Computed values

amorphous Ga-Zn oxide (Ga:Zn = 1:5), Ga atom (neighbours O at 1.80, 1.83, 1.84 and 1.89 Å; nearest metal Zn at 2.69 Å; 7.51 Å from the defect) at an O vacancy holding one H (charge 0; as H on metal; the missing O was bonded to 1 Ga and 3 Zn; nearest metals Ga at 1.7 Å, Zn at 2.2 Å, Zn at 2.3 Å, Zn at 2.7 Å and Zn at 3.3 Å); r2SCAN (remark: not checked against measurements; a learned potential made the glass; it may ionize in a larger cell; this method's Ga and In couplings were 30 to 70% too small in two measured radicals; the isotropic part lacks core polarization; this form is never the stable one in HSE06); A<sub>iso</sub>(⁶⁹Ga) 53.5 MHz; principal value of A(⁶⁹Ga) with the smallest magnitude 51.5 MHz; ⁶⁹Ga hyperfine coupling A<sub>yy</sub> (intermediate-magnitude principal value) 51.7 MHz; ⁶⁹Ga hyperfine tensor eigenvalue of greatest magnitude 57.4 MHz
InP(110) + 2.7 F/nm² (adsorbed on the bare surface), lateral cell area of 1.47 nm²; r²SCAN+rVV10 (remark: a rebuilt layer, which a real surface needn't reach); back-bond scission count per cell 4
interstitial H in a non-crystalline In-Ga-Zn mixed oxide (In:Ga:Zn = 2:3:1 by moles of metal), q = -1, hydroxyl site: O coordinated by In (2.29 Å), In (2.38 Å), In (2.41 Å), next O 1.84 Å away from H; r2SCAN (remark: a learned potential made the glass; this method's wavenumbers just missed their lab check); O-H stretching frequency in the harmonic approximation 3349 1/cm; O–H distance 0.983 angstrom; q<sub>Bader</sub>(H) 0.58 e
ZnGaInO<sub>4</sub> (space group P2/m, no. 10), Sn<sub>In</sub>–Mg<sub>Zn</sub>, Ga and Zn ordered in rows, charge +1, on the In site with 6 O at 2.17 to 2.23 Å, atom: O with 1 Mg at 2.03 Å, 1 Sn at 2.08 Å and 2 In at 2.21 to 2.22 Å, 2.0 Å from the defect; r²SCAN ΔSCF (remark: such values missed their lab check); oxygen 1s core-electron binding energy minus its value at the same site in the defect-free lattice 0.62 eV; O 1s binding energy minus its site-averaged value in the defect-free lattice 0.38 eV; initial-state O 1s binding-energy shift with respect to the corresponding site in the pristine crystal 0.50 eV; final-state relaxation contribution to the O 1s BE shift from the perfect-lattice value at the same site 0.12 eV
Ta<sub>2</sub>N (space group P-31m, no. 162), Ni impurity, Δμ<sub>i</sub> ≤ 0 and vacancy E<sub>f</sub> ≥ 0 as the only bounds on the rich limits, no limits from other compounds; PBEsol on r²SCAN geometries (remark: the same calculation in r2SCAN missed its lab check); equilibrium activation energy for diffusion by the Ta vacancy mechanism, relative to its most stable site (Ta-rich limit) 5.67 eV; equilibrium activation energy Q for diffusion via Ta vacancies in the N-rich limit, measured from its lowest-energy site 4.08 eV
GaAs (space group P6<sub>3</sub>mc, no. 186), (0001) ESF; PBEsol on r²SCAN geometries; fault-induced potential step ΔV (electron potential energy), crossing towards the cation face 0.003 eV
peroxide center from intrinsic hole trapping in amorphous Ga<sub>2</sub>O<sub>3</sub> (q = +2), in the few-Å vicinity of a VBM O atom, initially threefold coordinated by Ga (1.80, 1.87, 2.13 Å); r2SCAN (remark: a learned potential made the glass; not checked against measurements, and a related check on crystals missed; a single hole may be bound too weakly; one site in one model; the holes would rather be in the valence band); effective correlation energy U_eff -0.32 eV
clean Pt(111), reaction H2 → H* + H* (dissociative adsorption), 1.07 nm² slab cell; rev-vdW-DF2//r²SCAN+rVV10 (remark: not checked against measurements; its electronic state is in doubt); energy of adsorption before reaction, with negative values for bound states -0.04 eV; reaction energy ΔE, separated reactants → product -0.78 eV; E<sub>rxn</sub> at the most stable site found (product vs. separated reactants) -0.86 eV